Simulation summary

According to r2SCAN, the (001) surface of Ca3Li6MgN8P2 (P1, #1) (remark: may be polar) has a surface formation energy of 1.32 J/m2.
According to r2SCAN, the (010) surface of GaHf4InN2 (Pmmn, #59) has a surface formation energy of 2.03 J/m2.
At the r2SCAN level, the (201) surface of Al3Ir8Li3Sn5Ta8 (Cm, #8) (remark: may be polar) shows a surface formation energy of 2.26 J/m2.
At the r2SCAN+rVV10 level, the (20-23) surface of BiLi7Mg (P3m1, #156) shows a surface formation energy of 0.67 J/m2.
At the r2SCAN+rVV10 level, the (021) surface of Cu3LaS2Se (Pnma, #62) (remark: perhaps lowered by a distortion) shows a surface formation energy of 0.74 J/m2.
According to r2SCAN, the (100) surface of As2Ba4Te (I-42d, #122) (remark: may be polar) has a surface formation energy of 0.63 J/m2.
According to r2SCAN, the (02-21) surface of Ga3Ni (P-3m1, #164) (non-spin-polarized) (remark: perhaps lowered by a distortion) has a surface formation energy of 1.15 J/m2.
According to r2SCAN, the (10-12) surface of CCa2Ge3Th3 (P63/mcm, #193) has a surface formation energy of 1.11 J/m2.
According to r2SCAN, the (102) surface of FeLa2O4 (I4/mmm, #139) has a surface formation energy of 0.92 J/m2.
At the r2SCAN+rVV10 level, the (11-20) surface of B2Ba2CaN4 (R-3m, #166) (remark: perhaps lowered by a distortion) shows a surface formation energy of 1.95 J/m2.
According to r2SCAN, the (101) surface of CuZn14InS16 (I-42m) (remark: may be polar) has a surface formation energy of 0.59 J/m2.
At the r2SCAN level, the (100) surface of Cu2SiTe3 (Cc) (remark: may be polar) shows a surface formation energy of 0.40 J/m2.